DFT results

KMnTe2 (space group I-4m2)
functional: PBEsol+DMFT
largest lasting magnetic moment of any d shell in the paramagnetic regime: 3.783 Bohr magnetons
maximum short-time (τ = 0) d-shell moment: 3.922 Bohr magnetons

Nb6VPt (space group I4/mmm), neutral Pt vacancy, 32-atom cell
functional: PBEsol+DMFT
largest lasting magnetic moment of any d shell in the paramagnetic regime: 0.512 Bohr magnetons
maximum short-time (τ = 0) d-shell moment: 1.950 Bohr magnetons

AgSnMnTe3 (space group P2_1/m), (010)-oriented surface, 8.1 Å film
functional: PBEsol+DMFT
largest lasting magnetic moment of any d shell in the paramagnetic regime: 3.846 Bohr magnetons
maximum short-time (τ = 0) d-shell moment: 3.954 Bohr magnetons

AlB2-type MnB2, Al incorporated on the Mn sublattice, 1 in 8
functional: PBEsol+DMFT
remark: not the ground state
largest lasting magnetic moment of any d shell in the paramagnetic regime: 2.446 Bohr magnetons
maximum short-time (τ = 0) d-shell moment: 2.928 Bohr magnetons